r2SCAN gives silver on the indium site in InP (in the q = -2 charge state) an Ag off-site displacement Δr of 0.00 Å.
r2SCAN gives Ag on Ga's site in zinc-blende GaAs in F-43m (charge -2) an Ag off-site displacement Δr of 0.00 Å.
r2SCAN predicts that Ag on Si's site in 4H-SiC in P63mc (4H polytype, hexagonal (h) Si site, neutral, 3 unpaired electrons) has an Ag off-site displacement Δr of 0.00 Å.